First-principles data

Al5P2SbAs2 [C2, #5] was studied in DFT-LDA (remark: doubtful: it includes the strain energy of another functional's geometry), where its ΔH_mix relative to Al5P2As3 (C2) and Al5P2Sb3 (C2) equals 7.903 meV/atom.